Computed values

Q: What does ωB97M-V//ωB97X-D3(BJ) give for the gas-phase dissociative ionization e⁻ + CoCp(C2H4) → Co(C2H4)⁺ + Cp + 2 e⁻ (remark: not checked against measurements)?
A: The reaction threshold energy from thermochemistry at 0 K is 9.96 eV.

Q: What does CCSD(T)//ωB97X-D3(BJ) give for the gas-phase dissociative ionization e⁻ + Hdmae → (CH3)2NCHCH2OH⁺ + H + 2 e⁻ (parent molecule: 2-dimethylaminoethanol)?
A: The reaction threshold energy from thermochemistry at 0 K is 9.23 eV.

Task: estimate the r2SCAN-D4//ωB97X-D3(BJ) result for dissociative electron ionisation of an isolated InF3(C2H4) molecule giving neutral InF2(C2H4), F⁺ and 2 outgoing electrons (remark: not checked against measurements).
Answer: reaction threshold energy from thermochemistry at 0 K 22.12 eV

Q: What does B2GP-PLYP-D3(BJ)//ωB97X-D3(BJ) give for the gas-phase dissociative electron attachment e⁻ + InHBr → InBr + H⁻ (remark: not checked against measurements)?
A: The reaction threshold energy from thermochemistry at 0 K is 0.15 eV.

Task: estimate the CCSD(T)//ωB97X-D3(BJ) result for the gas-phase dissociative electron attachment e⁻ + AlH(SiMe3) → Al(SiMe3)⁻ + H (remark: not checked against measurements).
Answer: reaction threshold energy from thermochemistry at 0 K 1.66 eV

Task: estimate the B2GP-PLYP-D3(BJ)//ωB97X-D3(BJ) result for the gas-phase electron–IrCl2Br2 collision process yielding the IrClBr2⁺ fragment ion, a neutral Cl atom and 2 free electrons (remark: not checked against measurements; a ground state's spin is unsure).
Answer: reaction threshold energy from thermochemistry at 0 K 11.43 eV

Q: What does B2GP-PLYP-D3(BJ)//ωB97X-D3(BJ) give for the gas-phase dissociative ionization e⁻ + LaMe2(OH) → LaMe2 + OH⁺ + 2 e⁻ (remark: not checked against measurements)?
A: The reaction threshold energy from thermochemistry at 0 K is 18.18 eV.

Task: estimate the ωB97M-V//ωB97X-D3(BJ) result for the gas-phase dissociative ionization e⁻ + AuMe(PH3) → Au(PH3) + CH3⁺ + 2 e⁻ (remark: not checked against measurements).
Answer: reaction threshold energy from thermochemistry at 0 K 12.96 eV

Q: What does PBE0-D3(BJ)//ωB97X-D3(BJ) give for the gas-phase electron–RuOF3 collision process yielding the RuF3⁺ fragment ion, a neutral O atom and 2 free electrons (remark: not checked against measurements; a ground state's spin is unsure)?
A: The reaction threshold energy from thermochemistry at 0 K is 14.43 eV.

Task: estimate the PBE0-D3(BJ)//ωB97X-D3(BJ) result for the gas-phase dissociative electron attachment e⁻ + GeMe3Cl → GeMe2Cl + CH3⁻ (remark: not checked against measurements).
Answer: reaction threshold energy from thermochemistry at 0 K 3.39 eV

Task: estimate the ωB97M-V//ωB97X-D3(BJ) result for the gas-phase dissociative ionization e⁻ + CH2(SiCl3)2 → SiCl3CH2SiCl2⁺ (rearranged) + Cl + 2 e⁻ (parent molecule: bis(trichlorosilyl)methane) (remark: not checked against measurements).
Answer: reaction threshold energy from thermochemistry at 0 K 11.42 eV

Task: estimate the B2GP-PLYP-D3(BJ)//ωB97X-D3(BJ) result for the gas-phase dissociative electron attachment e⁻ + Ru(allyl)(CO) → Ru(CO)⁻ + allyl (remark: not checked against measurements; spin-contaminated).
Answer: reaction threshold energy from thermochemistry at 0 K 1.94 eV